MVS gives monoclinic KAlS₂ [C2/c, no. 15] an onset of strong absorption (10 per μm) of 5.541 eV, a reflectance at 589 nm of 9.487 %, a refractive index at 589 nm of 1.890, an extinction coefficient at 589 nm of 0.000, a refractive index at 193 nm of 2.791 and an extinction coefficient at 193 nm of 0.750. rev-vdW-DF2 predicts that rhombohedral SiSbS₃ [R3̄, no. 148] has an onset of strong absorption (10 per μm) of 1.900 eV, a reflectance at 589 nm of 40.77 %, an extinction coefficient at 589 nm of 0.812, a refractive index at 193 nm of 1.955 and an extinction coefficient at 193 nm of 1.928.